DFT results

Calculations on an In atom (neighbours O at 2.02, 2.05, 2.06 and 2.14 Å; nearest metal Zn at 3.15 Å; 2.72 Å from the defect) at interstitial H (charge 0; as H on metal; nearest metals Zn at 1.8 Å, In at 2.4 Å, Zn at 2.6 Å, In at 2.7 Å and Zn at 2.8 Å) in low-density a-InGaZnO4 (ρ = 5.24 g/cm³) with HSE06 on r2SCAN geometries (remark: a learned potential made the glass; the structure isn't a minimum in HSE06; this method's Ga and In couplings were 30 to 70% too small in two measured radicals; the isotropic part lacks core polarization; this form is never the stable one in HSE06) yield a ¹¹⁵In isotropic hyperfine coupling constant of -96.0 MHz, a smallest-magnitude principal value of the ¹¹⁵In hyperfine tensor of -93.0 MHz, a ¹¹⁵In A-tensor principal value (middle by absolute value) of -96.0 MHz and a ¹¹⁵In hyperfine interaction along the principal axis of strongest coupling of -98.0 MHz.